1. Rh(C$_{2}$H$_{4}$)$_{2}$(O2C5H7) adsorbed on NH-precovered Rh(111) at 5.7 NH nm⁻², 1.57 nm² cell, acac: acetylacetonate: rev-vdW-DF2 (remark: this method missed its lab check on clean surfaces) adsorption energy E$_{ads}$ (negative = bound) -1.16 eV
2. thermal ALD of CuAl2 on Al-terminated θ-CuAl2(001) from Cu(P(CH3)3)Cp, then Al(N(CH3)2)3, then H2, doses: 10 Pa for 2 s then 100 Pa for 10 s then 100 Pa for 10 s, with 5 s purges: a mean-field microkinetic model on RPBE//rev-vdW-DF2 (worse than guessing on published processes) (remark: this model missed its lab check; the precursor already loosens a ligand as it lands; the model has no sink for the precursor's carbon, so any that stays limits growth; saturation is unsure, as dense layers rebuild the surface; self-limited growth, off the film's composition) net Al loading per cycle at T = 100 °C 1.0 atoms/nm²
3. gas-phase reaction Ru(cyclo[CHCHCHCHN])(EtCp) + Si(NH2)4 → Ru(cyclo[CHCHCHCHN])(NH2) + Si(NH2)3(cyclo[C(CH2CH3)CHCHCHCH]), second reactant: a molecular model of an amino group; surface modeled: silicon nitride: ωB97X-D3(BJ) length of the first reactant's ruthenium–carbon bond undergoing reaction 2.16 Å, Ru–C Mayer bond order in the first reactant (reacting bond) 2.51, Hirshfeld charge q_Ru in reactant 1 0.31 e, R_Si–N (reacting bond in reactant 2) 1.72 Å, Si–N Mayer bond order in the second reactant (reacting bond) 1.18, q(Si) (Hirshfeld, second reactant) 0.46 e
4. amorphous In-Ga-Zn oxide (In:Ga:Zn = 1:1:4), H atom (of a hydroxyl; nearest O at 0.964 and 2.78 Å; its O has Zn at 2.04 Å (which has 4 O), Zn at 2.16 Å (6 O), Zn at 2.19 Å (4 O)) at interstitial H (charge -1; as a hydroxyl; nearest metals Zn at 2.5 Å, Zn at 2.7 Å, Zn at 2.8 Å, Zn at 2.8 Å and Ga at 3.0 Å): DFT (r2SCAN) (remark: such values missed their lab check, which had only other elements; a learned potential made the glass; metals trap two of the electrons, and in HSE06 such forms are almost never as stable as charge +1) C_Q (e²qQ/h) of ²H 0.312 MHz, quadrupolar asymmetry parameter η$_{Q}$ 0.03
5. monoclinic InGaZnO$_{4}$ (P2/m, #10), lithium atom occupying a zinc lattice site neighboring a tin atom occupying a gallium lattice site, Ga and Zn ordered in rows, charge +1, spin 1/2, about C1 symmetry, nucleus: In with 6 O at 2.15 to 2.24 Å, 4.61 Å from the atom with the most spin: hybrid DFT (HSE06) (remark: the isotropic part lacks core polarization) ¹¹⁵In isotropic hyperfine constant -18.4 MHz, ¹¹⁵In anisotropic HF coupling A$_{aniso}$ (A∥ = A$_{iso}$ + 2A_aniso) 0.50 MHz
6. H_i near the interface between amorphous SiO$_{2}$ and β-Ga$_{2}$O$_{3}$($\bar{2}$01), on the a-SiO$_{2}$ side, 5.9 Å from interface 2, bonds: 1 O at charge +1, 1 Si at charge -1: hybrid DFT (HSE06) (remark: one site in one model; a metastable level; includes a wider rearrangement of the stack; not converged with the cell's size; this method missed its lab check; includes rebonding) mass-weighted distortion ΔQ (0/-1) 19.3 amu^½ Å
7. solid Hf(C17H29)(C7H7) (C17H29 has SMILES CC(C)(C)c1cc(C(C)(C)C)[c-](C(C)(C)C)c1, C7H7 has SMILES C1=CC=C[CH-]C=C1), hypothetical molecular crystal built by substitution into the Zr analogue's structure, P21/c, 4 f.u. per primitive cell: r²SCAN-D4//rev-vdW-DF2 (remark: the same calculation in rev-vdW-DF2 missed its lab check on differences between like compounds) static-lattice sublimation energy 113.0 kJ/mol, enthalpy of sublimation at 298 K, estimated as the static sublimation energy minus 2RT 108.0 kJ/mol, D4 dispersion contribution to the static sublimation energy 81.2 kJ/mol
8. hexagonal La2O3 (P-3m1), F on O's site next to N on O's site, charge -1, spin 1/2, on the O site with 6 La at a mean 2.73 Å and the O site with 4 La at a mean 2.39 Å, about Cs symmetry, nucleus: O with 4 La at 2.32 to 2.46 Å, 2.46 Å from the atom with the most spin, mean of 2 alike: DD-PBE0 on HSE06 geometries (remark: this charge is never the stable one; the defect's images may have set the spin's place) isotropic ¹⁷O HFCC -2.40 MHz, ¹⁷O anisotropic HFCC A$_{aniso}$ (A∥ = A$_{iso}$ + 2A_aniso) -3.49 MHz, local spin population from Voronoi analysis 0.063 electrons
9. bare tetragonal SrTiO3(001), TiO2-ended, ordered monolayer of the alcohol C12H26O (R-OH → RO* + H*, R = dodecyl, H* on a surface anion): optB88-vdW on rev-vdW-DF2 geometries (remark: this kind of calculation missed its lab check; at one density or more, protons moved, so the layer isn't quite the equation's product) surface coverage giving the lowest energy per molecule, out of 3.3 and 4.95 3.30 molecules/nm²
10. 3-layer MoS$_{2}$ with AbA CaC AbA stacking, registry given bottom first, anions in caps: optB86b-vdW (remark: not checked against measurements; this method probably binds layers somewhat too strongly) interlayer binding energy per unit area per interface 25.17 meV Å⁻²
11. Ni(tmeda)Cl$_{2}$* + Al(CH$_{3}$)$_{2}$Cl* → Ni(tmeda)Cl* + Al(CH$_{3}$)$_{2}$Cl$_{2}$* on the Al-terminated Ni$_{2}$Al$_{3}$(10$\bar{1}$1) surface, tmeda: tetramethylethylenediamine: RPBE//rev-vdW-DF2 (remark: only an estimate, as no saddle converged; further bonds break past the saddle) energy barrier measured from the isolated adsorbed reactants 0.62 eV
12. glassy As$_{2}$Se$_{3}$, one CO molecule, lowest-energy solute site in one amorphous cell, centred 3.26 Å from the nearest atom of the solute-free host, minimum solute–host separation r(O–Se) = 3.35 Å: PBE0-D3(BJ) on r²SCAN+rVV10 geometries (remark: not checked against measurements; a learned potential made the glass) energy of solution from the gas phase (negative if energetically favourable) -0.27 eV
13. single Sb adatom, θ-TaN(0001) with full NH coverage in place of the next N: transition-state theory on rev-vdW-DF2 (remark: the same calculation in r2SCAN+rVV10 missed its lab check on barriers; an idealized termination) rate constant k$_{hop}$(25 °C) per path, easiest direction 1.3e+06 s⁻¹, rate constant k$_{hop}$(100 °C) per path, easiest direction 2.3e+07 s⁻¹, rate constant k$_{hop}$(250 °C) per path, easiest direction 5.9e+08 s⁻¹, rate constant k$_{hop}$(400 °C) per path, easiest direction 3.6e+09 s⁻¹
14. the reaction Mo((CH3)3CN)2(N(CH3)2)2* + O* → Mo((CH3)3CN)2(CH3NCH2)(N(CH3)2)* + OH* on Mo(321) precovered with 7.8 O per nm², 1.67 nm² cell: harmonic transition-state theory on rev-vdW-DF2 (remark: this method missed its lab check on clean surfaces' barriers; the layer rearranges into a higher form than its reference, and a lower one may exist; it may split as it lands; may be too fast, as any rise to the separated fragments isn't counted) log₁₀(k$_{1}$/s⁻¹), forward step, per site with θ = 1 for each adsorbed reactant, T = 200 °C -5.7, log₁₀(k$_{1}$/s⁻¹), forward step, per site with θ = 1 for each adsorbed reactant, T = 300 °C -2.4, log₁₀(k$_{1}$/s⁻¹), forward step, per site with θ = 1 for each adsorbed reactant, T = 400 °C -0.1
15. Pd dopant at the fcc-Cu Σ19[1$\bar{1}$0](331) STGB, solute swapped for a Cu atom 1.8 Å from the plane of the boundary, one per 1.11 nm² of boundary area: DFT (r2SCAN) (remark: this method missed its lab check) impurity segregation energy with respect to the substitutional position in bulk Cu (negative = attractive) 0.03 eV
16. amorphous HfO$_{2}$ surface with 6.7 fluorine atoms per square nanometer, band of the antisymmetric Hf-O stretch of O bonded to three Hf (mixed with the Hf-F stretch of F bonded to Hf; one mode per cell), 1.2 nm² surface cell: r²SCAN+rVV10 (remark: such values missed their lab check in r2SCAN+rVV10; one small patch, and a learned potential made the glass) wave number (harmonic) 693 cm-1
17. reactant complex of the gas-phase protolysis Cu(hfac)(cod) + HCl → Cu(cod)Cl + Hhfac, singlet; Hhfac: hexafluoroacetylacetone (enol), cod: 1,5-cyclooctadiene, hfac: hexafluoroacetylacetonate: PW6B95-D3(BJ)//ωB97X-D3(BJ) (remark: not checked against measurements) ΔH_298 with respect to the isolated reactants -27.6 kJ/mol
18. HfF4(-111), reaction Hf* + 4 F* + H2(g) → Hf vacancy + HfHF3(g) + HF(g) at a top Hf atom (originally bonded to 6 F), 1.78 nm² cell: rev-vdW-DF2//r²SCAN+rVV10 (remark: r2SCAN+rVV10 missed its lab check on which materials etch) overall reaction energy per atom removed 4.43 eV
19. bulk InF3 (R-3c), etch reaction InF3(s) + 2 N2H4(g) → InF3(N2H4)2(g): HSE06-D3(BJ)//r²SCAN+rVV10 (remark: only r2SCAN+rVV10 has a lab check's verdict) overall reaction energy per atom removed 0.59 eV
20. interstitial hydrogen just below the platinum (111) surface, least strongly bound atom of the H adlayer (10.6 nm⁻², 5 per cell), lowest-energy site at a depth of up to 2.15 Å, other adatoms remaining on the surface: rev-vdW-DF2 (remark: this method missed its lab check on pure metals) energy relative to adsorbed H 0.75 eV
21. (0001) surface of ruthenium carrying 4.0 O per nm² on the terrace, etch step *RuO3 + *O → RuO4(g) (the Ru is an adatom, and takes O from the terrace), 1.01 nm² supercell: rev-vdW-DF2//r²SCAN+rVV10 (remark: not checked against measurements; a lower path may exist; other bonds change too; the saddle may be that of another motion) largest cumulative energy rise from any state to a later one on the reaction and desorption pathway 4.52 eV
22. hexagonal NbN (P$\bar{6}$m2, #187), nickel diffusing by the vacancy mechanism, substituting for N, as a complex with a vacant N site: HSE06 on r²SCAN geometries (remark: not checked against measurements; a hybrid on so coarse a k-mesh is unreliable in a metal; activation energies built on it missed their lab check) barrier to migration parallel to the (001) plane 2.94 eV
23. an extra Rh atom in amorphous GeO2, charge 0, mean over cells: DFT (r2SCAN) (remark: a learned potential made the glass) Bader charge of Rh in the initial-state minimum before the hop 0.54 e, total magnetic moment in the initial state of migration 1 Bohr magnetons, minimum Rh–neighbour separation at the beginning of the migration path 1.96 Å, E$_{strain}$ of the glass (initial state of migration) 3.86 eV
24. (2×1)-reconstructed Si$_{0.5}$Ge$_{0.5}$(100) surface with each dimer atom terminated by one chlorine atom, etch step H(g) → H (on the site's neighbour Ge), with the surface's Si-Ge parted (the first reaction of H• near the Si-Ge back bond of (*Ge)2SiCl2; once the site has reacted with 1 Cl2), near the site: one Ge that starts bonded to Si at 2.37, Si at 2.39, Si at 2.42 and Ge at 2.47 Å, 1.22 nm² cell: HSE06-D3(BJ)//r²SCAN+rVV10 (remark: this method missed its lab check on barriers; another bond may react more easily; includes the strain of a crowded layer; one random arrangement of the alloy; semilocal DFT tends to lower or remove radicals' barriers; the saddle may be that of another motion) forward barrier from the adsorbed state 0.08 eV, transition state energy E$_{TS}$ referenced to the free reactants 0.05 eV, reverse barrier 1.08 eV, overall activation energy (maximum energy increase from any state to any subsequent state) 0.08 eV
25. OsSi (Pm-3m), free-standing 1.46 nm thick (110) film, 7 atomic layers, 300 K, current along [1-10]: PBEsol on rescaled r²SCAN geometries (remark: not checked against measurements) ballistic conductance per unit width at E − E$_{F}$ = -0.2 eV 11.1 G₀/nm, ballistic conductance per unit width at E − E$_{F}$ = -0.1 eV 9.16 G₀/nm, ballistic conductance per unit width at E − E$_{F}$ = +0.1 eV 6.22 G₀/nm, ballistic conductance per unit width at E − E$_{F}$ = +0.2 eV 6.03 G₀/nm
26. a-In–Ga–Zn–O with cation ratio In:Ga:Zn = 5:1:6, O atom (bonded to 2 In, 1 Ga and 1 Zn; 2.63 Å from the defect) at interstitial H (charge -1; as a hydroxyl; nearest metals In at 2.6 Å, In at 2.6 Å, In at 2.6 Å, Ga at 2.7 Å and Zn at 2.9 Å): DFT (r2SCAN) (remark: not checked against measurements; a learned potential made the glass; it may ionize in a larger cell; metals trap two of the electrons, and in HSE06 such forms are almost never as stable as charge +1; includes a lasting rearrangement of the glass; without the cell's charged background, about 0.2 eV higher per unit of positive charge; with the core hole its sign may differ) O 1s binding energy shift without final-state effects, relative to the O average in the defect-free film 0.27 eV, O 1s binding energy shift in the initial-state approximation, relative to the same atom without the defect -0.12 eV
27. solid Pd(C8H12NO4)2 (C8H12NO4 has SMILES CCC(=N)C(C(=O)OC)=C([O-])OC), molecular crystal, SG P21/c, 4 f.u./primitive cell: rev-vdW-DF2 calculated density 1.700 g/cc, lattice repeat distance along the unique axis 8.090 Å
28. antipolar orthorhombic Pbca Hf$_{0.5}$Zr$_{0.5}$O$_{2}$ with a holmium cation fraction of 6.25% and a compensating oxygen-vacancy concentration of 1.56% of O sites, relaxed lattice parameters and positions (zero stress), one Hf$_{15}$Zr$_{15}$Ho$_{2}$O$_{63}$ SQS, no configurational averaging: DFT (r2SCAN) (remark: not checked against measurements) energy relative to the polar o-phase (Pca2_1) -9.4 meV per formula unit
29. vapor-phase conversion of ZrF$_{4}$ and BCl$_{3}$ into ZrClF$_{3}$ and BCl$_{2}$F by exchange of ligands: transition-state theory with Eckart tunneling on PBE0-D3(BJ)//ωB97X-D3(BJ) (remark: not checked against measurements; overstated, as the saddle lies below the reactants) log10(k$_{∞}$/cm³ molecule⁻¹ s⁻¹) at 100 °C -13.2, log10(k$_{∞}$/cm³ molecule⁻¹ s⁻¹) at 200 °C -13.3, log10(k$_{∞}$/cm³ molecule⁻¹ s⁻¹) at 300 °C -13.4, log10(k$_{∞}$/cm³ molecule⁻¹ s⁻¹) at 400 °C -13.4
30. amorphous In-Zn mixed oxide with a molar In-to-Zn ratio of 1:5, In atom (neighbours O at 2.15, 2.16, 2.21, 2.22, 2.26 and 2.31 Å; nearest metal Zn at 2.98 Å; 5.68 Å from the defect) at an O vacancy holding one H (charge 0; as H on metal; the missing O was bonded to 1 In and 3 Zn; nearest metals Zn at 1.9 Å, Zn at 2.2 Å, Zn at 2.2 Å, In at 2.7 Å and Zn at 3.1 Å): LAK on r²SCAN geometries (remark: a learned potential made the glass; it may ionize in a larger cell; this form is never the stable one in HSE06) s-projected atomic spin population (PAW sphere) 0.002 electrons, p spin population ρ$_{p}$ inside the atom's PAW sphere 0.000 electrons, atomic d spin population ρ$_{d}$ within the PAW radius 0.000 electrons
31. a-SiO$_{2}$/a-InGaZnO$_{4}$ stack (model 2), O atom (bonded to 1 H at 0.97 Å and 1 Si at 1.58 Å with an angle of 128°; bonded to the added H; 4.2 Å into the amorphous SiO2 from the interface) at an O vacancy with added H (charge +3; 4.6 Å into the amorphous SiO2 from the interface) in a stack: PBEsol ΔSCF on HSE06 geometries (remark: atoms' shifts narrowly missed their lab check; one small model of the interface; includes a wider rearrangement of the stack; atoms move off their sites; the passivant doesn't stay bonded at the defect) XPS binding-energy shift of O 1s from the same atom's defect-free value 1.65 eV, initial-state part of the defect-induced O 1s BE shift (same atom, with vs. without the defect) 1.41 eV, final-state relaxation contribution to the O 1s BE shift vs. the same atom with no defect 0.24 eV
32. MgZnO2 (Pmc21), B on Mg's site, an ordered alloy: hybrid DFT (HSE06) nearest-neighbour distance d$_{NN}$ of B (neighbour: O), charge +1 1.53 Å, off-center displacement of B (charge state +1) 0.04 Å